Computed values

Within PBE+rVV10L+U, ordered Mo0.75W0.25O3 [No. 1] is found to have a hole mass (harmonic mean over directions) of 4.015 m_e and an energy of mixing from WO3 and MoO3 in the P21/c structure of 2.106 meV/atom. Within PBEsol+D3(BJ), Na4SiGeSO5 [Cm] (remark: doubtful) is found to have a hole mass (harmonic mean over directions) of 3.972 m_e. Within r2SCAN+rVV10, TiGeSi2N4O2 [No. 1] (remark: doubtful) is found to have a hole mass (harmonic mean over directions) of 3.073 m_e. HfSSe [Cm] was studied in PBE, where its hole mass (harmonic mean over directions) equals 0.302 m_e. Within GLLB-SC, an atomically thin sheet of ordered Hf0.5Zr0.5S2 [No. 12] (2 layers) is found to have a hole mass (harmonic mean over directions) of 0.317 m_e. An atomically thin sheet of ordered ThSe0.5S2.5 [No. 6] (2 layers) was studied in r2SCAN+rVV10, where its hole mass (harmonic mean over directions) equals 0.795 m_e. Within r2SCAN, ordered Ga0.2Al0.8P [No. 82] is found to have a hole mass (harmonic mean over directions) of 0.335 m_e. ordered Hf0.5Zr0.5SSe [No. 10] was studied in GLLB-SC, where its hole mass (harmonic mean over directions) equals 0.533 m_e. SnZr3Sr4O12 [No. 83] was studied in LDA (remark: doubtful), where its hole mass (harmonic mean over directions) equals 2.422 m_e. CdSrF4 [No. 123] was studied in PBE (remark: doubtful), where its hole mass (harmonic mean over directions) equals 1.962 m_e. ZnSiO3 (zinc metasilicate) [No. 12] was studied in PBEsol (remark: doubtful), where its hole mass (harmonic mean over directions) equals 2.210 m_e. An atomically thin sheet of PbS (lead(II) sulfide) was studied in PBE, where its hole mass (harmonic mean over directions) equals 0.308 m_e.